At the DFT-PBEsol level, A15 Nb3Si (Pm-3n) shows a near-Fermi-level density of states (DOS, window half-width ≈ 0.4 eV) of 1.065 states/eV per atom.
At the DFT-r2SCAN level, a neutral missing Li atom (6-fold site) in Li2SiTeO6 (No. 146) (70-atom simulation cell) shows a mean radial displacement of the defect's first coordination shell (positive outward) of 0.053 Å and a maximum atomic displacement in the host lattice of 0.161 Å.
According to PET-OMat-S (machine-learned potential), Se substituting for Te (site 2 of 2) in La4GeTe3 (No. 65) (1 out of 12) has a substitution energy of -0.78 eV.
According to DFT-r2SCAN, the (001) surface of CaIrGaAl (C2/m) (21.3 Å film) has a near-Fermi-level density of states (DOS, window half-width ≈ 0.2 eV) of 0.515 states/eV per atom.
At the PET-OMAD-S (machine-learned potential) level, Bi2SnHg (No. 225) shows a frequency of the lowest Γ-point optical mode (negative values denote imaginary frequencies) of 52.81 cm-1.
According to r2SCAN+D3(BJ), neutral Se on the Te site in ordered MoSe1.5Te0.5 (No. 6) (24-atom simulation cell) has a mean radial displacement of the defect's first coordination shell (positive outward) of -0.021 Å and a maximum atomic displacement in the host lattice of 0.058 Å.
At the DFT-PBEsol level, Pt9AuCu2 (P4/mmm) shows a near-Fermi-level density of states (DOS, window half-width ≈ 0.4 eV) of 0.901 states/eV per atom.
At the DFT-HSE06 level, a (100)-oriented In8Sr surface (No. 139) (19.6 Å thick) (remark: doubtful: the cells may differ in a second way, such as a distortion that only some of them made, so their differences needn't come from the stated change) shows a WF of 3.86 eV.
At the r2SCAN+D3(BJ) level, SnSrF6 (No. 225) shows a volume per atom of 20.9 Å3/atom.
According to BEEF-vdW, VNbIn2O8 (No. 82) has a volume per atom of 11.8 Å3/atom.
According to SG4, As substituting for Cu in Cu2CdSiSe4 (Pmn21) (1 in 8) has a substitution energy of 1.97 eV.
At the BLYP level, Sr substituting for Ba in RuBa2LiO6 (No. 225) (1 out of 8) (remark: doubtful: it includes the strain energy of another functional's geometry) shows a substitution energy of 0.08 eV.